Computed values

According to RPBE//rev-vdW-DF2, HCOOH* → HCO* + OH* on Mo(110) precovered with 10.7 O atoms/nm² (1.12 nm² of surface per periodic cell) (remark: the layer has a lower arrangement that the search missed; the barrier may be far too high, as the path may not begin at the reactant's lowest pose; counts from the reactant's rearranged layer; the top may be too high, as its layer is in a higher form than the reactant's) has an energy of the transition state less that on the clean surface, both relative to the gas of 1.00 eV. At the rev-vdW-DF2 level, the reaction Si2H6* → 2 SiH3* on Ni/Si-terminated NiSi(111) precovered with 1.3 iPr-amd per nm² (1.54 nm² cell, iPr-amd: N,N'-diisopropylacetamidinate) (remark: this method missed its lab check on clean surfaces' barriers; it binds differently on the clean surface; the clean surface's cell may differ in width) shows an energy of the transition state less that on the clean surface, both relative to the gas of 0.03 eV. According to RPBE//rev-vdW-DF2, the reaction Ir(MeCp)(cod)* + O* → Ir(cyclo[C(CH2)CHCHCHCH])(cod)* + OH* on Ir(111) precovered with 5.0 O per nm² (1.61 nm² cell, cod: 1,5-cyclooctadiene) (remark: the clean surface's cell may differ in width) has an energy of the transition state less that on the clean surface, both relative to the gas of 0.06 eV. According to r²SCAN+rVV10//rev-vdW-DF2, the surface step WOF4* + H* → WOF3* + HF* on the Si-terminated (112) surface of tetragonal WSi2 with 7.2 pre-adsorbed H per nm² (1.24 nm² of surface per periodic cell) (remark: the same calculation in rev-vdW-DF2 missed its lab check on clean surfaces' barriers; it binds differently on the clean surface) has an energy of the transition state less that on the clean surface, both relative to the gas of 0.16 eV.